Simulation summary

rev-vdW-DF2 run on reaction Ti(HN(CH3)2)(N(CH3)2)(NH2)* → Ti(N(CH3)2)(NH2)* + HN(CH3)2* on N/Ti-terminated TiN(100) finished: Ti-N distance in the transition state (breaking bond) = 3.54 Å, magnitude of the transition state's imaginary frequency (rigid slab) = 51 cm-1, net Bader charge on the adsorbate in the transition state = -0.05 e, zero-point correction to the forward barrier = -0.06 eV